Computed values

| Compound | Space group | Case | Theory | Nearest-neighbour distance dNN of Be (neighbour: S), charge 0 [Å] | off-centre displacement of the Be atom at charge 0 [Å] |
|---|---|---|---|---|---|
| Ge₄Se₃S | P1̄, No. 2 | substitutional Be on the Ge site, an ordered alloy, on the 2i site with 1 S + 2 Se neighbours at a mean 2.53 Å | hybrid DFT (HSE06) | 2.02 | 0.99 |